Calculated properties

compound & space group & case & method & remark & result \\
\hline
Cu₂SrSi₂ & I4/mmm, no. 139 & - & RPBE & not checked against measurements & product ρλ of resistivity and mean free path (constant mean free path, along a) 14.7 ×10⁻¹⁶ Ω m²; product ρλ of resistivity and mean free path (constant mean free path, along c) 10.4 ×10⁻¹⁶ Ω m²; product ρλ of resistivity and mean free path (constant mean free path, averaged over directions) 12.9 ×10⁻¹⁶ Ω m² \\
GaPdLi₂ & F4̄3m, no. 216 & - & HSE06 & not checked against measurements & product ρλ of resistivity and mean free path (constant mean free path) 8.19 ×10⁻¹⁶ Ω m² \\
AlB₂ & P6/mmm, no. 191 & - & r2SCAN & not checked against measurements & product ρλ of resistivity and mean free path (constant mean free path, along a) 11.2 ×10⁻¹⁶ Ω m²; product ρλ of resistivity and mean free path (constant mean free path, along c) 6.73 ×10⁻¹⁶ Ω m²; product ρλ of resistivity and mean free path (constant mean free path, averaged over directions) 9.16 ×10⁻¹⁶ Ω m² \\
Cu₂LiGe & Fm3̄m, no. 225 & r2SCAN-relaxed structure & HSE06 & - & product ρλ of resistivity and mean free path (constant mean free path) 9.42 ×10⁻¹⁶ Ω m² \\
Li2Pd & P6/mmm & r2SCAN structure & HSE06 & the lattice has imaginary phonons at 295 K in one or more functionals & product ρλ of resistivity and mean free path (constant mean free path, along a) 19.4 ×10⁻¹⁶ Ω m²; product ρλ of resistivity and mean free path (constant mean free path, along c) 7.43 ×10⁻¹⁶ Ω m²; product ρλ of resistivity and mean free path (constant mean free path, from the conductivity's mean over directions) 12.6 ×10⁻¹⁶ Ω m² \\
Zn₃Ni₂Si & Fd3̄m, no. 227 & r2SCAN-relaxed structure & LAK & - & product ρλ of resistivity and mean free path (constant mean free path) 13.0 ×10⁻¹⁶ Ω m² \\
Ni13In9 & C2/m & r2SCAN structure, axes b < c < a & HSE06 & - & product ρλ of resistivity and mean free path (constant mean free path, from the conductivity's mean over directions) 16.6 ×10⁻¹⁶ Ω m² \\
Ga₃Zr₂ & Fdd2, no. 43 & r2SCAN-optimized geometry with lattice parameters c < a < b & r2SCAN & - & product ρλ of resistivity and mean free path (constant mean free path, along a) 22.9 ×10⁻¹⁶ Ω m²; product ρλ of resistivity and mean free path (constant mean free path, along b) 26.8 ×10⁻¹⁶ Ω m²; product ρλ of resistivity and mean free path (constant mean free path, along c) 13.7 ×10⁻¹⁶ Ω m²; product ρλ of resistivity and mean free path (constant mean free path, from the conductivity's mean over directions) 19.5 ×10⁻¹⁶ Ω m² \\
ZnHf₅Sb₃ & P6₃/mcm, no. 193 & r2SCAN-relaxed structure & HSE06 & - & product ρλ of resistivity and mean free path (constant mean free path, along a) 27.7 ×10⁻¹⁶ Ω m²; product ρλ of resistivity and mean free path (constant mean free path, along c) 25.8 ×10⁻¹⁶ Ω m²; product ρλ of resistivity and mean free path (constant mean free path, from the conductivity's mean over directions) 27.0 ×10⁻¹⁶ Ω m² \\
LuSi & Cmcm, no. 63 & - & LAK & not checked against measurements & product ρλ of resistivity and mean free path (constant mean free path, along a) 45.6 ×10⁻¹⁶ Ω m²; product ρλ of resistivity and mean free path (constant mean free path, along b) 31.4 ×10⁻¹⁶ Ω m²; product ρλ of resistivity and mean free path (constant mean free path, along c) 7.47 ×10⁻¹⁶ Ω m²; product ρλ of resistivity and mean free path (constant mean free path, averaged over directions) 16.0 ×10⁻¹⁶ Ω m² \\
Heusler InNi₂Mg & - & - & TASK & not checked against measurements & product ρλ of resistivity and mean free path (constant mean free path) 7.59 ×10⁻¹⁶ Ω m² \\
Co₂CaSi₂ & I4/mmm, no. 139 & r2SCAN-relaxed structure & r2SCAN & - & product ρλ of resistivity and mean free path (constant mean free path, along a) 18.8 ×10⁻¹⁶ Ω m²; product ρλ of resistivity and mean free path (constant mean free path, along c) 12.7 ×10⁻¹⁶ Ω m²; product ρλ of resistivity and mean free path (constant mean free path, from the conductivity's mean over directions) 16.2 ×10⁻¹⁶ Ω m² \\
Sn₂Ag₂Ba & I4/mmm, no. 139 & r2SCAN-relaxed structure & PBEsol & - & product ρλ of resistivity and mean free path (constant mean free path, along a) 19.4 ×10⁻¹⁶ Ω m²; product ρλ of resistivity and mean free path (constant mean free path, along c) 13.1 ×10⁻¹⁶ Ω m²; product ρλ of resistivity and mean free path (constant mean free path, from the conductivity's mean over directions) 16.7 ×10⁻¹⁶ Ω m² \\
VNbP & Pnma, no. 62 & r²SCAN geometry, b < a < c setting & LAK & - & product ρλ of resistivity and mean free path (constant mean free path, along a) 9.66 ×10⁻¹⁶ Ω m²; product ρλ of resistivity and mean free path (constant mean free path, along b) 12.1 ×10⁻¹⁶ Ω m²; product ρλ of resistivity and mean free path (constant mean free path, along c) 14.0 ×10⁻¹⁶ Ω m²; product ρλ of resistivity and mean free path (constant mean free path, from the conductivity's mean over directions) 11.6 ×10⁻¹⁶ Ω m² \\
HfSb & Cmcm & r2SCAN structure, axes a < b < c & r2SCAN & - & product ρλ of resistivity and mean free path (constant mean free path, along a) 26.9 ×10⁻¹⁶ Ω m²; product ρλ of resistivity and mean free path (constant mean free path, along b) 30.8 ×10⁻¹⁶ Ω m²; product ρλ of resistivity and mean free path (constant mean free path, along c) 26.8 ×10⁻¹⁶ Ω m²; product ρλ of resistivity and mean free path (constant mean free path, from the conductivity's mean over directions) 28.1 ×10⁻¹⁶ Ω m² \\
Li2RhIn & F-43m & r2SCAN structure & HSE06 & - & product ρλ of resistivity and mean free path (constant mean free path) 10.6 ×10⁻¹⁶ Ω m² \\